Simulation summary

At the hybrid DFT (HSE06) level, LiVO(PO4) in P-1 shows a calculated band gap of 3.2 eV.
At the hybrid DFT (HSE06) level, Mn2Fe3Cr(PO4)6 in P1, no. 1 shows a calculated band gap of 1.2 eV.
According to GW (G0W0 from r2SCAN), W2MoSe6 in P-6m2, no. 187 has a calculated band gap of 1.5 eV.
According to hybrid DFT (HSE06), C2H6N2O2 in P21/c has a calculated band gap of 6.5 eV.
According to hybrid DFT (HSE06), KFe(HPO3)2 in P63mc, no. 186 has a calculated band gap of 3.8 eV.
At the hybrid DFT (HSE06) level, MnAlW2O8 in Pc shows a calculated band gap of 1.5 eV.
According to hybrid DFT (HSE06), EuAl2Te4 in P4/nbm, no. 125 has a calculated band gap of 1.8 eV.
According to hybrid DFT (HSE06), MnVF5 in Immm, no. 71 has a calculated band gap of 3.6 eV.